Computed values

[r²SCAN+rVV10] rock salt scandium arsenide (#225): shear modulus = 63 GPa, elastic modulus = 154 GPa
[r²SCAN+rVV10 with HSE06 band edges] titanium dioxide (100) [P4₂/mnm] on monoclinic zinc metasilicate (110), coincidence cell 2: valence band offset of TiO₂ with respect to ZnSiO₃ = 0.690 eV, conduction band offset of TiO₂ with respect to ZnSiO₃ = -1.49 eV
[r²SCAN+rVV10] tetragonal hafnium oxide (001) covered by hexagonal titanium(0001) (remark: this method failed a lab check: work of separation): work of separation = 3.23 J/m2
[r²SCAN+rVV10 with HSE06 band edges] Fm-3m Pt(100) on Fm-3m LiH(100) (remark: this method failed a lab check: a barrier's change between two metals on one substrate): electron barrier height = 0.373 eV, hole barrier height = 3.59 eV
[r²SCAN+rVV10] Fd-3m Ge(110) on Pmc21 ScAlN2(110) [wurtzite (10-10)]: work of separation = 1.44 J/m2, closest atomic contact across the interface = 1.97 Å, interfacial dipole shift = 1.95 eV
[r²SCAN+rVV10 with HSE06 band edges] cubic cesium bromide (110) on orthorhombic SrN₆(011): valence band offset of CsBr with respect to SrN₆ = -0.228 eV, conduction band offset of CsBr with respect to SrN₆ = 0.424 eV
[r²SCAN+rVV10] cubic beryllium selenide (100) covered by hexagonal beryllium oxide (10-10): work of separation = 0.775 J/m2, closest atomic contact across the interface = 1.61 Å, interfacial dipole shift = -1.62 eV
[r²SCAN+rVV10] orthorhombic strontium metavanadate (001) covered by cubic calcium fluoride (111): work of separation = 0.600 J/m2, closest atomic contact across the interface = 2.31 Å, interfacial dipole shift = -0.320 eV